Simulation summary

HSE gives a (0 0 1)-oriented MgZnSi$_{2}$As$_{4}$ surface (space group I-4, No. 82) (outermost layer a half-occupied layer of As, subsurface ZnSi, from the bulk band edges) an ionization potential (IP) of 5.76 eV. r²SCAN gives a (0 1 0)-oriented BeGeN$_{2}$ surface (space group Pna2$_{1}$, No. 33) (outermost layer BeGeN$_{2}$, subsurface BeGeN$_{2}$, from the bulk band edges) an ionization potential (IP) of 6.42 eV.